Compound & Symmetry & Method & Mean density of states in a window of roughly ±0.2 eV centred on E$_F$ [states/eV per atom] & Average band velocity magnitude at E$_F$ [10⁵ m/s] \\
\hline
Ta$_2$CrCu & Fm$\bar{3}$m, no. 225 & DFT (LDA) & 0.803 & 3.452 \\